Computed values

crystal; space group; theory; result
MoCrAs2P2; Cm; r2SCAN; "average nearest-neighbor distance around As (CN = 6) 2.554 Å; average nearest-neighbor distance around P (CN = 6) 2.533 Å"
monoclinic Y5Sc3As4P4; C2/m; r2SCAN; "average nearest-neighbor distance around As (CN = 6) 2.816 Å; average nearest-neighbor distance around P (CN = 6) 2.815 Å"
monoclinic Ca4Cd2AsPSb2; Cm; r2SCAN; "average nearest-neighbor distance around As (CN = 6) 2.877 Å; average nearest-neighbor distance around P (CN = 6) 2.831 Å"
orthorhombic Y2Sc6Sb7As; Imm2; r2SCAN; average nearest-neighbor distance around As (CN = 6) 2.882 Å